S on O's site in β-Ga2O3 [C2/m] (threefold (two octahedral Ga neighbors) O site, charge +2, S relaxed off the site) was studied in HSE, where its distance r(S–O) to the nearest O (counting atoms neighbouring S or its initial position) equals 1.66 Å, its stretching constant k(S–O) for the nearest O among atoms neighboring S or its starting site equals 21.1 eV/Å², its distance r(S–Ga) to the nearest Ga (counting atoms neighbouring S or its initial position) equals 2.25 Å, its stretching constant k(S–Ga) for the nearest Ga among atoms neighboring S or its starting site equals 9.4 eV/Å², its distance r(S–Ga) to the 2nd nearest of the Ga atoms adjacent to S or to its site before relaxation equals 2.35 Å and its k_stretch(S–Ga) for the 2nd nearest Ga neighbouring S or its starting site equals 5.9 eV/Å².